DFT results

- perovskite-phase SrZrO3 with Zr and O vacancies (1 and 2, respectively, per 8 formula units), lowest arrangement found, stress-free, space group P1, pseudocubic axes a ≤ b ≤ c: PBEsol on r2SCAN+rVV10 geometries (remark: not checked against measurements; the perovskite cell is partly reconstructed) mean Sr Born charge Z* parallel to a 2.50 e, average Born effective charge of Sr along the b axis 2.45 e, avg. Sr Born effective charge (BEC, cc component) 2.48 e, mean Zr Born charge Z* parallel to a 5.25 e, average Born effective charge of Zr along the b axis 5.23 e, avg. Zr Born effective charge (BEC, cc component) 5.03 e
- superlattice of alternating (111) layers of perovskite SrZrO3 and BaZrO3, 2 and 2 cation planes in turn, stress-free, space group P-1, pseudocubic axes a ≤ b ≤ c: PBEsol on r2SCAN+rVV10 geometries (remark: not checked against measurements) mean Sr Born charge Z* parallel to a 2.50 e, average Born effective charge of Sr along the b axis 2.58 e, avg. Sr Born effective charge (BEC, cc component) 2.57 e, mean Ba Born charge Z* parallel to a 2.62 e, average Born effective charge of Ba along the b axis 2.71 e, avg. Ba Born effective charge (BEC, cc component) 2.73 e
- perovskite SrHfO3 with 2 K on the Sr site and 1 O vacancy in 8 formula units, lowest arrangement found, stress-free, space group Pm, pseudocubic axes a ≤ b ≤ c: PBEsol on r2SCAN+rVV10 geometries (remark: not checked against measurements) mean Sr Born charge Z* parallel to a 2.41 e, average Born effective charge of Sr along the b axis 2.53 e, avg. Sr Born effective charge (BEC, cc component) 2.53 e, mean K Born charge Z* parallel to a 1.24 e, average Born effective charge of K along the b axis 1.14 e, avg. K Born effective charge (BEC, cc component) 1.19 e